First-principles data

hexagonal tungsten selenide (WSe3) (P6/mmm, hexagonal); r2SCAN+D3(BJ); E_form 0.2 eV per atom
trigonal chromium titanium hafnium nitride (CrTiHfN3) (P3m1, trigonal), -2% (0001) biaxial strain; GGA-PBE; lattice parameter along the a axis 3.031 Å; c lattice constant 7.400 Å; theoretical density 9.036 g/cm^3; average nearest-neighbor distance ⟨dNN⟩ 2.118 Å; minimum distance from Ti to its nearest neighbors 2.131 Å; longest center-to-vertex distance in the Ti coordination polyhedron 2.143 Å
ordered In0.5Ga0.5Se, 2D form; HSE06 hybrid DFT (remark: doubtful); ionisation energy 6.6 eV
PrHg2 (P6/mmm), +1.2% shear strain between [1-100] and [0001]; SevenNet-0 (machine-learned potential) (remark: not the ground state); E_strain 0.202 meV per atom; shear component of the stress tensor 0.204 GPa
cubic KRbInAgCl6 (F-43m, cubic); r2SCAN meta-GGA; E_form -1.6 eV per atom
orthorhombic ordered Si0.125Ge0.875 (Pmm2, orthorhombic), -0.5% (001) biaxial strain; MACE-MPA-0 (machine-learned potential); average volume per atom 23 Å³/atom
cubic indium nitride (InN) (F-43m, cubic), -4.5% (001) biaxial strain; GFN1-xTB (tight binding); frequency of the lowest Γ-point optical mode (negative values denote imaginary frequencies) 439.0 cm-1
FeSe (Cmme), +0.5% biaxial strain in the (001) plane; r2SCAN meta-GGA; electronic DOS in a window of about ±0.4 eV centered on the Fermi energy 0.349 states/eV per atom; largest local magnetic moment (spin contribution) 2.703 μ_B
γ-Si3N4, +2.4% (001) biaxial strain; GFN1-xTB (tight binding); hole effective mass (harmonic mean over directions) 0.855 m_0; E_strain 15.78 meV per atom; avg. in-plane stress (+ = tension) 11.22 GPa
trigonal CoAg2Al intermetallic (P3m1, trigonal), collinear AFM, moments changing sign from one (0001) plane to the next; GGA-PBEsol; net magnetization 0.0 Bohr magnetons per atom
rhombohedral potassium yttrium fluoride (KYF4) (R-3m, rhombohedral), +4.5% [0001]/[1-100] shear strain; SevenNet-0 (machine-learned potential) (remark: without LO-TO splitting); highest phonon wavenumber at q = 0 (without LO–TO splitting) 428 cm-1
orthorhombic Zr4Hf4CN7 (Amm2, orthorhombic), under an applied pressure of 5 GPa; GGA-PBEsol; electronic DOS in a window of about ±0.4 eV centered on the Fermi energy 0.272 states/eV per atom
Ti2TaAlRu4 (P4/mmm); PET-OMat-S (machine-learned potential); elastic stiffness coefficient c44 98.35 GPa; Poisson's ratio (Voigt–Reuss–Hill average) 0.276; longitudinal wave velocity of the polycrystalline aggregate 6.005 km s⁻¹; transverse acoustic velocity vT in polycrystalline form 3.340 km s⁻¹; elastic-constant Debye temperature TD 451.6 K
orthorhombic tin telluride (SnTe) (Cmcm, orthorhombic); GGA-PBE (remark: doubtful); electronic DOS in a window of about ±0.2 eV centered on the Fermi energy 0.029 states/eV per atom
orthorhombic CaZrRh2In10 intermetallic (Pmmm, orthorhombic), -3.6% [001] uniaxial strain; PET-MAD-S 1.6 (machine-learned potential); average volume per atom 22 Å³/atom
FeCoPdAu (Pmmm), on the lattice of FeCoPdNi; revPBE; calculated electronic band gap 0.0 eV
orthorhombic tantalum oxide (Ta2O5) (Pmmn, orthorhombic), -3% [001] uniaxial strain; GGA-PBEsol; effective mass of electrons 0.39 m_0
InSe, sheet, +0.75% biaxial strain in its plane; DFT-LDA; hole effective mass (harmonic mean over directions) 3.141 m_0
monoclinic lutetium scandium tantalum oxide (LuScTa2O8) (Cm, monoclinic), -3% [100] uniaxial strain; r2SCAN meta-GGA; effective mass of electrons 0.94 m_0
Al6Se5S, 2D form; LAK; E_vac − E_CBM 3.6 eV
GeSiO4 (Cc); HSE06@PBE; calculated minimum direct energy gap 6.644 eV
monoclinic ordered Zr0.5Ti0.5SnS4 (P2/m, monoclinic), +1.6% (001) biaxial strain; PBE+D3(BJ); longest center-to-vertex distance in the S coordination polyhedron 2.640 Å; (001) out-of-plane strain -1.313 %
cubic europium telluride (EuTe) (Fm-3m, cubic), +2% axial strain along [111] at fixed cross-section; GGA-PBEsol; Fermi velocity averaged over the Fermi surface 1.519 10⁵ m/s; largest local magnetic moment (spin contribution) 6.606 μ_B; E_strain 1.956 meV per atom; σ (uniaxial, tension positive) 1.197 GPa; vs experiment: unstrained EuTe (NaCl type, Fm-3m): ordered moment 6.94 μB (for Eu, extrapolated to 0 K)
trigonal ordered HgS0.5Se0.25Te0.25 (P3m1, trigonal), P3m1 ordered phase, 20% dissimilar pairs; GGA-PBE; average volume per atom 31 Å³/atom